Simulation summary

formula	space group	system	method	calculated smallest direct gap [eV]
BiSbSeTe₂	R3m, No. 160	nanosheet, 3 ML	PBE+D3(BJ)	0.314